{"formula": "tetragonal YHfGe", "sg": "P4/nmm", "xc": "r²SCAN", "density of states within about 0.2 eV of the Fermi energy [states/eV per atom]": 0.657}
{"formula": "rhombohedral Ca2RuGa3", "sg": "R-3m", "xc": "mBEEF", "density of states within about 0.2 eV of the Fermi energy [states/eV per atom]": 0.568}
{"formula": "hexagonal ZrAuAl", "sg": "P6_3/mmc", "case": "uniaxial [11-20] strain of +3%, laterally clamped", "xc": "GGA-PBEsol", "density of states within about 0.2 eV of the Fermi energy [states/eV per atom]": 0.837, "E_strain [meV atom⁻¹]": 11.89, "tension-positive uniaxial stress [GPa]": 6.986}
{"formula": "trigonal Ag5Cu", "sg": "P-3m1", "xc": "HSE", "density of states within about 0.2 eV of the Fermi energy [states/eV per atom]": 0.240}
{"formula": "trigonal Ce2O2Te", "sg": "P-3m1", "xc": "PBEsol+SOC", "density of states within about 0.2 eV of the Fermi energy [states/eV per atom]": 2.303, "maximum local spin moment [μ_B]": 0.807, "magnitude of the largest atomic orbital magnetic moment [μ_B]": 0.657}
{"formula": "HfZr3Ag2", "sg": "P4mm", "xc": "vdW-DF-cx", "density of states within about 0.2 eV of the Fermi energy [states/eV per atom]": 0.615}
{"formula": "tetragonal Ta2CrIr", "sg": "P4/mmm", "case": "(001) biaxial strain, ε_∥ = -3.6%, ε_⊥ = 0", "xc": "r²SCAN-L", "density of states within about 0.2 eV of the Fermi energy [states/eV per atom]": 0.591, "mean magnitude of the group velocity on the Fermi surface [10⁵ m/s]": 3.949, "E_strain [meV atom⁻¹]": 71.46, "mean in-plane stress (negative in compression) [GPa]": -21.89}
{"formula": "HfZrNbTe6", "sg": "P3m1", "case": "-1.6% biaxial strain in the (0001) plane", "xc": "HSE03", "density of states within about 0.2 eV of the Fermi energy [states/eV per atom]": 0.392}
{"formula": "cubic MgScPdCu", "sg": "F-43m", "xc": "HSE", "density of states within about 0.2 eV of the Fermi energy [states/eV per atom]": 0.538, "mean magnitude of the group velocity on the Fermi surface [10⁵ m/s]": 6.899}
{"formula": "TiAl3-type TaPd3", "case": "+3.6% uniaxial strain parallel to [100]", "xc": "GGA-PBEsol", "density of states within about 0.2 eV of the Fermi energy [states/eV per atom]": 0.372, "mean magnitude of the group velocity on the Fermi surface [10⁵ m/s]": 5.176, "E_strain [meV atom⁻¹]": 10.42, "tension-positive uniaxial stress [GPa]": 6.242}
{"formula": "Ni4GaAl3", "sg": "P4/mmm", "xc": "HSE", "density of states within about 0.2 eV of the Fermi energy [states/eV per atom]": 0.299}
{"formula": "Mo3STe5", "sg": "P3m1", "xc": "r²SCAN+rVV10", "density of states within about 0.2 eV of the Fermi energy [states/eV per atom]": 0.353}